{"formula": "monoclinic SnNbTaTe6", "sg": "Cm", "xc": "optB86b-vdW", "remark": "doubtful: it includes the strain energy of another functional's geometry", "energy of mixing from Ta2SnTe6 and Nb2SnTe6 in the C2/m structure [meV/atom]": -0.434}